First-principles data

initially clean Au(111) after adsorption of 10.3 Cl atoms per nm² (0.87 nm² surface cell) was studied in r²SCAN+rVV10 (remark: a rebuilt layer, which a real surface needn't reach; from a provisional projection), where its pre-modification mean ICOHP of the Au-Au back bonds that survive, at surface Au that becomes bonded to 1 added Cl equals -0.67 eV and its ⟨ICOHP⟩ of intact Au–Au backbonds, after modification, surface Au with 1 added Cl equals -0.67 eV.